At the r²SCAN level, a monoclinic IrSbP(001) slab in P21/c, monoclinic (terminated by Sb over P, from the bulk band edges) shows an ionization energy of 5.08 eV.
According to HSE06, a platinum-on-calcium antisite defect (Pt_{Ca}) in rhombohedral calcium platinum oxide Ca2Pt3O8 in R-3m, rhombohedral has a transition level above valence band (+1/0) of 0.32 eV, a transition level below conduction band (+1/0) of 2.59 eV, a transition level above valence band (0/-2) of 2.54 eV and a transition level below conduction band (0/-2) of 0.37 eV.
At the r²SCAN level, the (101) surface of Y4CON2 in I4/mmm (ending in YO over YN) shows a work function of 1.54 eV.
According to r²SCAN, a random alloy of Y0.75Ca0.25B6 in Pm-3m has a formation energy of -0.47 eV per atom.
According to r²SCAN, a Ti5Al2C3 MAX phase(01-12) slab (terminated by TiC over Al) has a work function of 4.44 eV.
According to r2SCAN+rVV10 with HSE06 band edges, substitutional bromine on the selenium site (Br_{Se}) in 2H-molybdenum diselenide has a transition level above valence band (+1/0) of 1.03 eV, a transition level below conduction band (+1/0) of 0.36 eV, a transition level above valence band (0/-1) of 1.31 eV and a transition level below conduction band (0/-1) of 0.08 eV.
At the HSE06 level, the (241) surface of Ca3MgTe4 in Cmmm (ending in Ca2Te2 (out of Ca3MgTe4) over Ca3MgTe4, from the bulk band edges) shows an ionization energy of 4.72 eV.
According to r2SCAN+rVV10 with HSE06 band edges, interstitial Se in Tl2HfSe3 in P21/m (in the growth that favours it most) (remark: further charges may be stable) has a formation energy with Fermi level at valence band top (charge 0) of 1.27 eV, a formation energy with Fermi level at valence band top (charge -1) of 2.16 eV and a formation energy with Fermi level at valence band top (charge -2) of 2.64 eV.
According to r2SCAN+rVV10 with HSE06 band edges, a selenium vacancy (V_{Se}) in monoclinic magnesium cadmium selenide Mg2CdSe3 in Cc, monoclinic (4a position (0.37, 0.09, 0.12), optimal growth conditions for forming this defect) has a formation energy with Fermi level at valence band top (charge +2) of -0.77 eV, a formation energy with Fermi level at valence band top (charge +1) of 0.99 eV, a formation energy with Fermi level at valence band top (charge 0) of 2.02 eV, a formation energy with Fermi level at valence band top (charge -1) of 5.01 eV and a formation energy with Fermi level at valence band top (charge -2) of 8.23 eV.
According to HSE06, the phosphorus-phosphorus pair (P_{Si}–P_{Si}) in low quartz (silica) has a net spin moment (charge +2) of 0 μB.
At the r²SCAN level, the (10-11) surface of EuCdSn in P63mc (ending in Eu over Cd) shows a work function of 2.77 eV.
According to DD-RSH-CAM, a hydrogen interstitial defect (H_{i}) in orthorhombic holmium copper sulfide HoCuS2 in Pnma, orthorhombic (remark: 4f levels left out) has a transition level above valence band (+1/-1) of 1.94 eV and a transition level below conduction band (+1/-1) of 1.09 eV.
At the r2SCAN with HSE06 band edges level, substitutional carbon on the phosphorus site (C_{P}) in orthorhombic calcium aluminum phosphide Ca3AlP3 in Pnma, orthorhombic (4c site at fractional coordinates (0.04, 0.25, 0.35), growth optimized for forming this defect) (remark: further charges may be stable) shows a formation energy with Fermi level at valence band top (charge +2) of 2.83 eV, a formation energy with Fermi level at valence band top (charge +1) of 3.01 eV, a formation energy with Fermi level at valence band top (charge 0) of 2.37 eV and a formation energy with Fermi level at valence band top (charge -1) of 2.63 eV.
At the r2SCAN with HSE06 band edges level, N on O's site in Ba2ZrTiO6 in Fm-3m (in the growth that favours it most) shows a formation energy with Fermi level at valence band top (charge +3) of -1.75 eV, a formation energy with Fermi level at valence band top (charge +2) of -0.61 eV, a formation energy with Fermi level at valence band top (charge 0) of 2.25 eV and a formation energy with Fermi level at valence band top (charge -1) of 3.93 eV.
According to HSE06, interstitial sulfur (S_{i}) in rhombohedral potassium neodymium sulfide KNdS2 in R-3m, rhombohedral (remark: 4f levels left out) has a transition level above valence band (+2/0) of 0.59 eV, a transition level below conduction band (+2/0) of 2.54 eV, a transition level above valence band (0/-2) of 2.86 eV and a transition level below conduction band (0/-2) of 0.27 eV.
At the PBE0 level, In on Hf's site next to a vacancy of O in monoclinic HfO2 in P21/c shows a transition level above valence band (+2/+1) of 0.60 eV, a transition level above valence band (+1/-1) of 3.91 eV, a transition level above valence band (-1/-2) of 5.87 eV and a transition level above valence band (-2/-3) of 6.07 eV.
According to r²SCAN, a hexagonal scandium iron germanide ScFe6Ge6(10-11) slab in P6/mmm, hexagonal (terminated by 2 Ge over 3 Fe) has a work function of 4.61 eV.
At the r²SCAN level, a NaCl-type barium oxide(110) slab (terminated by half a plane of BaO over BaO) shows an outer atoms move out from slab middle (Ba) of -0.22 Å and an outer atoms move out from slab middle (O) of -0.41 Å.
According to HSE06, O on N's site next to interstitial N in wurtzite GaN in P63mc (remark: the host may rearrange around O_N–N_i(+1); shallow levels aren't counted) has a highest stable charge of 1 e.
At the HSE06 level, the (10-17) surface of calcite-type ScBO3 in R-3c (ending in half a plane of ScO2 over BO, from the bulk band edges) shows an electron affinity of 1.99 eV.
At the HSE06 level, substitutional niobium on the silicon site (Nb_{Si}) in monoclinic Zn2Si2As3P in C2, monoclinic shows a transition level above valence band (+1/0) of 0.41 eV, a transition level below conduction band (+1/0) of 1.38 eV, a transition level above valence band (0/-1) of 1.23 eV and a transition level below conduction band (0/-1) of 0.56 eV.
According to r2SCAN with HSE06 band edges, Ba vacancy in Ba4Hf3O10 in I4/mmm (site 4e at 0 0 0.3) (remark: further charges may be stable) has a transition level above valence band (+2/-1) of 0.18 eV, a transition level below conduction band (+2/-1) of 5.01 eV, a transition level above valence band (-1/-2) of 0.86 eV and a transition level below conduction band (-1/-2) of 4.32 eV.
According to r²SCAN, the (0001) surface of V4GaAlN2 in P-6m2 (ending in half a plane of Ga over V) has a work function of 4.73 eV.
At the r2SCAN with HSE06 band edges level, a niobium-on-yttrium antisite defect (Nb_{Y}) in fergusonite yttrium niobate (remark: further charges may be stable) shows an emission width at 300 K (hole capture at charge +1) of 0.62 eV.
At the r²SCAN level, an orthorhombic zirconium sulfide Zr2S(100) slab in Pnnm, orthorhombic (terminated by half a plane of S over Zr, S, Zr, Zr, Zr, ZrS, Zr, Zr, ZrS, Zr, Zr, Zr, S, Zr and 2 S) shows an outer atoms move out from slab middle (S) of -0.17 Å.
According to r2SCAN+U, tetragonal Fe2TeO6 (iron tellurate) in P42/mnm, tetragonal has a calculated band gap of 2.25 eV.
At the r2SCAN with HSE06 band edges level, a hydrogen interstitial defect (H_{i}) in monoclinic ScO2 (scandium dioxide) in C2/m, monoclinic (μ_i fixed by the host's decomposition phases) shows a formation energy with Fermi level in mid gap of 2.48 eV.
At the r²SCAN level, Au migration by the interstitial mechanism in BN (zinc-blende, charge +1) (remark: this method missed its lab check) shows a migration barrier (in all three dimensions) of 3.71 eV.
According to r²SCAN, the (101) surface of TaNb2Ir in P42/mmc (ending in 2 Nb over TaNb and, on the other side, ending in TaNb over 2 Ir) has a mean surface energy of 3.09 J/m² and a mean tensile surface stress averaged over directions of 2.5 N/m.
At the HSE06 level, the oxygen-oxygen pair (O_{i}–O_{i}) in cubic yttrium oxide in Ia-3, cubic (remark: O_i–O_i(-4) is lower with its parts further apart) shows a net spin moment (charge -4) of 0 μB.
At the r²SCAN level, a tetragonal strontium iron phosphide SrFe2P2(101) slab in I4/mmm, tetragonal (terminated by P over Fe) shows an outer atoms move out from slab middle (P) of -0.01 Å.
According to r2SCAN+rVV10 with HSE06 band edges, a lanthanum vacancy (V_{La}) in rhombohedral potassium lanthanum telluride KLaTe2 in R-3m, rhombohedral (remark: further charges may be stable) has a unpaired electrons (charge +3) of 0.00, a unpaired electrons (charge +2) of 1, a unpaired electrons (charge +1) of 0.00, a unpaired electrons (charge -2) of 1 and a unpaired electrons (charge -3) of 0.00.